Computed values

formula & theory & remark & lg(k_fwd/s⁻¹) at 200 °C & lg(k_fwd/s⁻¹) at 300 °C & lg(k_fwd/s⁻¹) at 400 °C & log10 kb (s⁻¹ per site, unit coverages) at 300 °C \\
\hline
bond scission of adsorbed CFO that gives CO* and F* on rhodium (211) & harmonic transition-state theory on rev-vdW-DF2 & this method missed its lab check on barriers; the saddle is mainly another motion than the bond's breaking & 9.1 & 9.8 & 10.3 & -1.2 \\
bond scission of adsorbed CH3CHC(O)CCHC that gives CH2CHC(O)CCHC* and H* on molybdenum (110) & harmonic transition-state theory on r2SCAN+rVV10//rev-vdW-DF2 & the same calculation in rev-vdW-DF2 missed its lab check on barriers & 10.9 & 11.3 & 11.5 & 4.3 \\